Computed values

According to r2SCAN, ScNb4GaSi3 [No. 4] (substrate: sapphire(1-102)) has a film strain on (1−102) sapphire in the best-matching simple epitaxial relationship of 5.9 %.